At the DFT (PBEsol) level, AgI in F-43m (started as I-4m2) shows a n_e − n_o of 0.000. In experiments on AgI (iodyrite, P63mc), the size of the birefringence is 0.01 (single crystal, at 589 nm).
At the DFT (PBEsol) level, zinc-blende CdS in F-43m (at 2 GPa) shows a n_e − n_o of 0.000. Measurements on CdS (P63mc) at ambient pressure find a size of the birefringence of 0.023 (cadmium yellow pigment).
At the PBE+D3(BJ) level, cubic GaP (gallium phosphide) in F-43m, #216 (lattice fixed to that of GaAs) shows a n_e − n_o of 0.000.
At the DFT (LDA) level, cubic ZnTe (zinc telluride) in F-43m, #216 shows a n_e − n_o of 0.000.